At the SCAN+rVV10 level, Cd5S4Te (space group R3m) shows an average volume per atom of 27 Å³ per atom.
According to r²SCAN+SOC, PdPtAgGa (space group I4/mmm) has an average volume per atom of 15 Å³ per atom.
According to DFT-HSE06, Ti2MoSi2 (space group C2/m) has an average volume per atom of 15 Å³ per atom.
According to PBEsol+D3, Cd4SeTe3 (space group Pm) has an average volume per atom of 32 Å³ per atom.
According to PET-OMAD-S (machine-learned potential), InO (space group I4/mmm) has an average volume per atom of 18 Å³ per atom.
According to DFT-r2SCAN, CaZnGa2Si (space group Imm2) has an average volume per atom of 19 Å³ per atom.
According to vdW-DF-cx, RbLiCdO2 (space group P3m1) has an average volume per atom of 16 Å³ per atom.
At the SCAN+rVV10 level, MoSi2-type AlAu2 (space group I4/mmm) shows an average volume per atom of 16 Å³ per atom.
At the DFT-r2SCAN level, SrBe2PAs (space group I4mm) shows an average volume per atom of 18 Å³ per atom.
At the DFT-PBEsol level, Ga2AlN3 (space group I-4m2) shows an average volume per atom of 11 Å³ per atom.
At the DFT-HSE06 level, VCoGe (space group F-43m) shows an average volume per atom of 13 Å³ per atom.
According to SevenNet-0+D3(BJ) (machine-learned potential), Al2Sn2Si2O11 (space group P-1) has an average volume per atom of 14 Å³ per atom.